First-principles data

## Ti5ZnGa2 [C2/m]
DFT (r2SCAN) results
density of states within about 0.4 eV of the Fermi energy: 0.908 states/eV per atom

## B2 W0.5Mo0.5, point defect Nb_W, 1 out of 16
hybrid DFT (HSE06) results
remark: doubtful
ΔE_sub: -0.62 eV

## Sr2Ag2ZrS5 [C2/m]
DD-RSH-CAM+SOC results
calculated max. energy gap near E_F: 1.470 eV
calculated highest occupied to lowest unoccupied eigenvalue gap: 1.470 eV

## ZrMoO4 [I4_1/amd]
HISS results
calculated max. energy gap near E_F: 4.074 eV
calculated highest occupied to lowest unoccupied eigenvalue gap: 4.074 eV
largest atomic spin magnetic moment: 1.471 Bohr magnetons

## YMoO3 [Pnma], (001)-oriented surface, 10.4 Å thick layer
hybrid DFT (HSE06) results
remark: not the ground state; doubtful: two programs disagree under PBEsol
largest atomic spin magnetic moment: 1.908 Bohr magnetons

## NbSeSI2 [P-1]
DFT (LDA) results
electron effective mass: 1.14 mₑ

## L12 MnPt3, point defect Sb_Pt, 1 out of 24
DFT (PBEsol) results
remark: doubtful
total spin moment per cell: 34.58 Bohr magnetons

## FeCu3Sb4Te4 [Pm]
PET-OMat-S (machine-learned potential) results
remark: not the ground state
Voigt–Reuss–Hill shear modulus: 13.68 GPa
E_Hill: 37.16 GPa
highest Γ-point phonon frequency of the simulation cell: 203.2 1/cm
enthalpy of mixing ΔH_mix from the Pnma end members CuSbTe and FeSbTe: 6.445 meV atom⁻¹
isotropic Poisson ratio (VRH): 0.359
polycrystalline P-wave velocity: 3.249 km s⁻¹

## MgVGe [P4/nmm], neutral Ge interstitial, 24-atom cell
r2SCAN+D3(BJ) results
density of states within about 0.4 eV of the Fermi energy: 0.303 states/eV per atom

## Cu2ZnIn2S5 [P1]
r2SCAN+D3(BJ)-ATM+SOC results
calculated max. energy gap near E_F: 0.358 eV
calculated highest occupied to lowest unoccupied eigenvalue gap: 0.358 eV

## Zr3GaN2 [P63/mmc], Zn substituting for Ga, 1 in 6
DFT (PBEsol) results
density of states within about 0.4 eV of the Fermi energy: 0.474 states/eV per atom

## SrRuSn3 [I4mm]
optB86b-vdW results
density of states within about 0.2 eV of the Fermi energy: 0.726 states/eV per atom

## Na2MgZrSe4 [P2/m]
DFT (r2SCAN) results
bulk modulus K: 46 GPa

## SrRu2SiP [I4mm]
optB86b-vdW results
density of states within about 0.2 eV of the Fermi energy: 0.448 states/eV per atom

## Ba2LiAg3In4 [P-4m2]
DFT (LDA) results
remark: doubtful: it includes the strain energy of another functional's geometry
E_f: -0.30 eV/atom

## Ni2Zn2Ge [P-3m1]
MACE-MPA-0 (machine-learned potential) results
V/N: 14.0 Å3/atom

## V2S [P4/nmm]
rVV10 results
V/N: 14.8 Å3/atom

## AgCu2BiF8 [I-4]
MS1 results
largest atomic spin magnetic moment: 0.768 Bohr magnetons

## TaNbN [P-3m1], (11-20)-oriented surface, 9.3 Å thick layer
mBEEF results
work function φ: 3.63 eV

## Ni5AlSeS [Cmcm]
rev-vdW-DF2 results
calculated band gap: 0.00 eV

## MgZnBiSbN4 [Pc]
hybrid DFT (HSE06) results
mean separation ⟨d⟩ between magnesium and its 4 closest neighbors: 2.123 Å
mean separation ⟨d⟩ between zinc and its 4 closest neighbors: 2.101 Å

## SbSeCl [C2/m], 2D sheet, 4 monolayers
HSE06+D3 results
E_vac − E_CBM: 4.68 eV

## Rh3Ga2Al2 [R-3m], (0001)-oriented surface, 6.7 Å thick layer
GAM results
work function φ: 4.30 eV

## VO [R-3m], (11-20)-oriented surface, 7.9 Å thick layer
DFT (r2SCAN) results
remark: doubtful
density of states within about 0.2 eV of the Fermi energy: 0.409 states/eV per atom
spin polarisation near the Fermi level: 97.22 %
largest atomic spin magnetic moment: 2.267 Bohr magnetons

## BaCoNiP2 [I-4m2]
DFT (PBEsol) results
density of states within about 0.2 eV of the Fermi energy: 0.913 states/eV per atom
Voigt–Reuss–Hill shear modulus: 41.62 GPa
E_Hill: 107.6 GPa
elastic constant C11: 166.9 GPa
elastic constant C12: 26.01 GPa
elastic constant C13: 67.26 GPa

## IrRh2Co2Ni3 [Fmmm]
BEEF-vdW results
remark: doubtful: it includes the strain energy of another functional's geometry
enthalpy of mixing ΔH_mix from the I4/mmm end members IrRh2Ni5 and IrRh2Co5: -8.085 meV atom⁻¹

## NbW5Mo2 [I4/mmm], point defect Sc_Nb, 1 out of 4
DFT (r2SCAN) results
density of states within about 0.4 eV of the Fermi energy: 0.421 states/eV per atom

## Y2Cu2Te [P-6m2]
DFT (r2SCAN) results
calculated band gap: 0.00 eV

## In4Ga2AlP7 [Cm], point defect In_i (q = 0), 42-atom simulation cell
DFT (r2SCAN) results
maximum host-atom displacement: 0.174 Å

## VOCl [Pmmn], 2D sheet, 2 monolayers
hybrid DFT (HSE06) results
magnetization M: 0.67 μ_B/atom

## NbVSi [Pnma]
hybrid DFT (HSE06) results
calculated band gap: 0.00 eV

## W2SnS5Te [Cm]
vdW-DF-C09 results
remark: doubtful: the gap is so narrow that the bands may be inverted
hole conductivity effective mass (directional harmonic mean): 0.509 mₑ